crystal & symmetry & system & theory & work function [eV] \\
\hline
AuGe4K3 & Pmmn, #59 & (100) surface plane, d_slab = 9.9 Å & DFT (PBEsol) & 2.95 \\